Calculated properties

With HSE06, we obtain for Tc on Zn's site in wurtzite ZnO (P63mc) (net spin 3 μB at charge +2 and 4 μB at charge +1, in a metastable form at charge +2) (remark: from an extrapolated curve; such values missed their lab check) an E_rel (q = +1, from the q = +2 geometry) of 1.19 eV and a mean number of phonons emitted (Huang–Rhys factor) on relaxing in charge state +1 from the charge +2 geometry of 33.
Calculations on an In atom (bonded to 4 O; 3.24 Å from the defect) at an O vacancy (charge +2; the missing O was bonded to 3 In; nearest metals In at 2.3 Å, In at 2.5 Å, In at 2.8 Å, In at 3.2 Å and In at 3.2 Å) in amorphous ternary oxide containing indium and zinc in a mole ratio of 5 to 1 with r2SCAN (remark: such values missed their lab check, which had only other elements; a learned potential made the glass) yield a C_Q(¹¹⁵In) of 261 MHz and an asymmetry ηQ of the quadrupole coupling tensor of 0.56.
Calculations on CH₃OH/HfSi(210) (Si termination, lattice parameters b < c < a) with RPBE//rev-vdW-DF2 (remark: the same calculation in rev-vdW-DF2 missed its lab check) yield an energy of adsorption (negative = exothermic) of -0.61 eV and a formation energy referenced to gas-phase CH₄, H₂O and H₂ of 0.67 eV.
With r2SCAN, we obtain for Sn on In's site at the In core of the 90° Shockley partial in InP (F-43m) (Burgers vector 1/6⟨112⟩, line along ⟨110⟩, glide plane (111), core structure: glide set, with the double-period reconstruction, one defect per 16.7 Å of line) (remark: this method missed its lab check in Si; includes the potential of a charged line, which depends on the cell) a binding energy to the dislocation in charge state +1 (positive = attractive) of 0.83 eV.
Calculations on the aqueous cleavage of the Si-Ge bond of SiH2-Ge on an edge of a ten-atom cage cut from silicon and capped with H, as on a (100) face, with Si elsewhere (a cluster model of SiGe) by HF (3 further explicit waters, etchant at 1 mol/L, associative path) with LC-ωPBE-D3(BJ)/SMD//B3LYP-D4 (remark: this method missed its lab check; no saddle was found, so a constrained structure stands in for it) yield a ΔG(isolated reactants → transition state 2) for cleavage of the Si–Ge bond at 25 °C of 121.9 kJ mol⁻¹.
With optB88-vdW//rev-vdW-DF2, we obtain for the fragmentation of cyclo[CH(SiI₃)CHCHCHCH] into cyclopentadienyl and SiI₃ (all species adsorbed) on the Si-terminated (101̄1) plane of MoSi₂ in its hexagonal phase (remark: the same calculation in rev-vdW-DF2 missed its lab check) an activation energy from the adsorbed reactant of 1.15 eV and an apparent activation energy relative to the gas-phase reactant of -0.55 eV.
With r2SCAN on r2SCAN+rVV10 geometries, we obtain for a Cl atom (in Cl3Hf; bonded to Hf) of the adsorbed product of the step HfCl4 → HfCl3* + Cl* on half-monolayer (2×1) phase of O in triply coordinated sites on W(110) (adsorbed at an areal density of 0.88/nm²) (remark: the product may have lower forms) a ground-state q_Bader(Cl) of -0.61 e, a final-state partial charge on Cl from Bader analysis, including the charge of the core hole of 0.02 e and an adsorbate's uptake of Bader electrons in response to core ionisation (overstates the charge transfer) of 0.68.
Calculations on a Zn atom (bonded to 5 O; 4.00 Å from the defect) at an O vacancy (charge 0; the missing O was bonded to 2 Ga and 2 Zn; nearest metals Ga at 1.3 Å, Zn at 1.8 Å, Zn at 2.0 Å, Ga at 2.4 Å and Ga at 3.2 Å) in amorphous phase of In-Ga-Zn-O with 1:2:1 cation stoichiometry with r2SCAN (remark: not checked against measurements; a learned potential made the glass; includes a lasting rearrangement of the glass; with the core hole its sign may differ) yield an initial-state Zn 1s core-level binding energy shift relative to the Zn average in the defect-free film of -0.55 eV and an initial-state Zn 1s core-level binding energy shift relative to the same atom in the defect-free structure of -0.03 eV.
Calculations on an antiparallel bilayer of Bi2SeTe2 in AbCaB CbAcB stacking (stacking sequence read from the bottom up, capital letters denote anions) with r2SCAN+rVV10 yield an interlayer separation measured between the facing planes of atoms of 3.180 Å, a rigid-layer shear mode frequency of 10.0 1/cm and a wavenumber of the rigid-layer breathing mode of 17.2 1/cm.
With TASK on r2SCAN+rVV10 geometries, we obtain for a polar Pca2_1 Hf₀.₅Zr₀.₅O₂(001) slab between the (110) faces of two tungsten electrodes shorted together (8 cation planes thick, ordered alloy, bcc W strained to fit the film, abrupt single-domain model, polarization counted from cubic fluorite, with 1/2 O added and 1/2 H added for each outermost cation at its top interface, at the bottom electrode) (remark: the same calculation in r2SCAN+rVV10 missed its lab check; includes any change in the interface's bonding) a ferroelectric modulation of the electron barrier height (polarisation away from minus towards the electrode) of -0.54 eV.
With HISS, we obtain for N_Si near the nitrided SiO₂/4H-SiC(112̄0) interface (d = 2.3 Å into 4H-SiC from interface 1) (remark: one site in one model; shallow levels aren't counted; includes a wider rearrangement of the stack) a trap charge state in equilibrium with EF at Ev of 4H-SiC of 1 e and a stable defect charge in the n-type limit (EF = E_CBM) of 4H-SiC of 0.00 e.
Calculations on Be and Ge co-doped wurtzite GaN (16.7% and 16.7% of cation sites, respectively) (zero external stress, random alloy modelled by one Ga₃₂Be₈Ge₈N₄₈ SQS) with PBEsol (remark: not checked against measurements) yield an ε⊥^S (static, E ⊥ c) of 10.47 and a static relative permittivity εr along c at constant strain of 11.58.
Calculations on a self-supporting film (orientation (110), thickness 1.25 nm) of PtAl₂ (platinum dialuminide) (#225) (number of atomic layers N = 6) with RPBE on rescaled r2SCAN geometries yield a N(EF) of 0.447 states/(eV atom).
Calculations on an interstitial nitrogen atom in cubic gallium arsenide (minimum-energy configuration at every charge state) with DD-r2SCAN (remark: the spin is unsure) yield an algebraically smallest eigenvalue of Pij, the elastic dipole tensor, in the +1 charge state with EF at the valence-band edge (positive if the crystal expands) of -4.5 eV, an intermediate principal component of the defect elastic dipole in charge state +1, Fermi energy at the valence-band maximum, positive for a defect that expands the host of 7.9 eV and a largest principal elastic dipole component, q = +1, Fermi level referenced to and set at the VBM (positive sign for lattice dilation) of 14.1 eV.
Calculations on WOF₄ + PH₃ → WO(PH₂)F₃ + HF (gas-phase protonolysis) with transition-state theory with Eckart tunneling on CCSD(T)//ωB97X-D3(BJ) (remark: the same calculation in ωB97M-V missed its lab check on rates; its basis overbinds saddles with such heavy atoms, so the barrier is probably too low) yield a log10 k at 100 °C (high-pressure limit, k in cm³ molecule⁻¹ s⁻¹) of -29.9, a log10 k at 200 °C (high-pressure limit, k in cm³ molecule⁻¹ s⁻¹) of -26.4, a log10 k at 300 °C (high-pressure limit, k in cm³ molecule⁻¹ s⁻¹) of -24.1 and a log10 k at 400 °C (high-pressure limit, k in cm³ molecule⁻¹ s⁻¹) of -22.4.
With rev-vdW-DF2 on r2SCAN+rVV10 geometries, we obtain for the reaction Ge-O + HBr → Ge-Br + H-O of one molecule with one Ge-O bond in glassy GeO₂ (for the bond with the lowest-energy transition state found) (remark: barely checked against measurements; a learned potential made the glass; probably about 0.2 eV too low, to judge by coupled cluster on molecules; the attacked bond doesn't fully break; a higher saddle may lie on the way) a ΔE‡ relative to the molecule's lowest minimum beside the bond of 0.15 eV.